[HSE06] Si migration along the Si⁰–Si¹⁺–O pathway at the Si(110)/SiO2 interface (model A, entry 9, Si–Si distance 2.43 Å, Si–O–Si angle 135°): E_final − E_initial for the jump = -0.440 eV